r²SCAN predicts that monoclinic Sr2RhSn2 (space group C2/m, #12) has a ρλ product along the least favorable axis of 69.7 ×10⁻¹⁶ Ω m². r²SCAN predicts that hexagonal V4IrGaC2 (space group P-6m2, #187) has a ρλ product along the least favorable axis of 33.5 ×10⁻¹⁶ Ω m². r²SCAN gives monoclinic Mg3Co2Ga7 (space group C2/c, #15) a ρλ product along the least favorable axis of 39.2 ×10⁻¹⁶ Ω m². r²SCAN+rVV10 predicts that NiBi2 (space group Pnma) has a ρλ product along the least favorable axis of 34.3 ×10⁻¹⁶ Ω m². r²SCAN predicts that Sc4Pd2ZnGa (space group R-3m) has a ρλ product along the least favorable axis of 11.1 ×10⁻¹⁶ Ω m². r²SCAN predicts that orthorhombic FeNi2P (space group Pnma, #62) has a ρλ product along the least favorable axis of 28.9 ×10⁻¹⁶ Ω m² and a transport spin polarisation of 64 %. r²SCAN+rVV10 predicts that Ba3GaO (space group Pnma) has a ρλ product along the least favorable axis of 25.8 ×10⁻¹⁶ Ω m². r²SCAN predicts that hexagonal Zr2Ta3Rh (space group P63/mmc, #194) has a ρλ product along the least favorable axis of 20.5 ×10⁻¹⁶ Ω m². r²SCAN gives orthorhombic ordered Ba0.5Sr0.5Ga (space group Amm2, #38) a ρλ product along the least favorable axis of 48.7 ×10⁻¹⁶ Ω m² and a transport spin polarisation of -27 %. r²SCAN gives Y3Sc (space group Pmmn) a ρλ product along the least favorable axis of 32.0 ×10⁻¹⁶ Ω m² and a transport spin polarisation of -1 %. r²SCAN+rVV10 predicts that monoclinic Cu2ScTe3 (space group C2/m, #12) has a ρλ product along the least favorable axis of 67.0 ×10⁻¹⁶ Ω m². r²SCAN gives orthorhombic DyAuAl (space group Pnma, #62) a ρλ product along the least favorable axis of 31.0 ×10⁻¹⁶ Ω m².